Calculated properties

## neutral Al atom interacting with a neutral Rh atom in vacuum, lowest electronic state found, relative to the separated-atom limit
scalar-relativistic r²SCAN results
remark: not checked against measurements
E_int at R = 1.1 Å: 57.68 eV
E_int at R = 1.2 Å: 34.55 eV
E_int at R = 1.3 Å: 20.21 eV
E_int at R = 1.4 Å: 11.26 eV
E_int at R = 1.5 Å: 5.604 eV
E_int at R = 1.6 Å: 2.014 eV

## neutral Te atom interacting with a neutral Pt atom in vacuum, lowest electronic state found, relative to the separated-atom limit
scalar-relativistic r²SCAN results
remark: not checked against measurements; lacks spin-orbit coupling, which matters here
E_int at R = 2 Å: -1.774 eV
E_int at R = 2.2 Å: -3.683 eV

## an isolated pair of neutral S and Au atoms, lowest electronic state found, relative to the separate atoms
scalar-relativistic MP2 results
remark: not checked against measurements
E_int at R = 0.45 Å: 2456.3 eV
E_int at R = 0.5 Å: 1777.5 eV
E_int at R = 0.6 Å: 994.3 eV
E_int at R = 0.7 Å: 591.8 eV
E_int at R = 0.8 Å: 358.3 eV
E_int at R = 0.9 Å: 217.7 eV

## neutral N atom interacting with a neutral Mg atom in vacuum, lowest electronic state found, relative to the separated-atom limit
scalar-relativistic MP2 results
remark: not checked against measurements
E_int at R = 0.3 Å: 918.6 eV
E_int at R = 0.35 Å: 641.4 eV
E_int at R = 0.4 Å: 455.5 eV
E_int at R = 0.45 Å: 328.4 eV
E_int at R = 0.5 Å: 240.6 eV
E_int at R = 0.6 Å: 135.8 eV